First-principles data

PbTeO4 in C2/c; r2SCAN; bulk modulus divided by modulus of rigidity 1.45; speed of sound (longitudinal) 4.76 km s⁻¹; S-wave velocity V_S 2.85 km s⁻¹; average elastic wave velocity v_m 3.16 km s⁻¹; Debye temperature T_D 395 K; κ_L,min 1.0 W/(m K)